{"compound": "L12 trinickel silicide", "method": "PBEsol", "V/N [A^3/atom]": 10.4}
{"compound": "Au3 Cu1 Sn4", "space_group": "P-3m1", "method": "PBE", "V/N [A^3/atom]": 22.6}